Calculations on Sc6PtAs2Se3 (C2/m) with r²SCAN yield a d_NN(Sc–Pt) of 2.66 angstrom, a d_NN(Sc–As) of 2.68 angstrom and a d_NN(Sc–Se) of 2.76 angstrom.